Calculated properties

InGa4Al2As7 (space group R3m), neutral Al(Ga) center (site 4 of 4), 42-atom cell, from the pure elements; DFT (PBEsol); defect formation enthalpy ΔHf -0.24 eV